Simulation summary

Ca2PaP3 in C2/m by r2SCAN meta-GGA → electron density-of-states effective mass 0.91 m0, effective conduction band density of states (300 K) 2.2e+19 cm⁻³, splitting between the lowest and second-lowest conduction bands 0.20 eV, effective mass of a hole (m*_h) 2.2 m0, density-of-states mass m_d* for holes 4.4 m0, hole effective density of states (Nv) at 300 K 2.3e+20 cm⁻³
Ba4Ir2O9 in P-3m1 by r2SCAN meta-GGA → mean atomic spin moment of iridium including its induced spin density 1.99 μB
LaY2In6 in P6/mmm by r2SCAN meta-GGA → λ_dip (reflectance) 410 nm, dip reflectivity R_dip 51 %
AgHg2AsO4 in Pbam by r2SCAN + spin-orbit coupling → valence-band spin splitting 0.00 meV, valence-band spin-splitting strength α_v 0.00 eV Å, conduction-band spin splitting Δ_c 0.00 meV, conduction-band spin-splitting coefficient α 0.00 eV Å
silver telluride (Ag2Te) in P-3m1 by r2SCAN+rVV10 → minimum silver–tellurium bond distance d_min 2.80 Å
La7Bi3N2 in I4/mmm by r2SCAN+rVV10 → zz component of the N electric-field-gradient tensor in its principal axis system 0.23 ×10²¹ V/m², electric field gradient asymmetry η at the nitrogen nucleus 0.00, size of the N NMR quadrupolar coupling C_Q 0.112 MHz, max. NQR freq. (N) 0.084 MHz
Na3Li2AtO6 in C2/m by r2SCAN shifted to the HSE06 gap → long-wavelength refractive index 1.85, high-frequency dielectric constant 3.41, n(589 nm) 1.91, long-wavelength refractive-index anisotropy 0.053, Δn(589 nm) 0.065, Abbe's number 16
Ca2Au3Si in Pmm2 by r2SCAN meta-GGA → number of electrons in occupied 5d states per Au atom 9.8, DOS-weighted average of E − E_F over occupied Au 5d states -4.81 eV, number of electrons in occupied 3p states per Si atom 3.5, DOS-weighted average of E − E_F over occupied Si 3p states -2.88 eV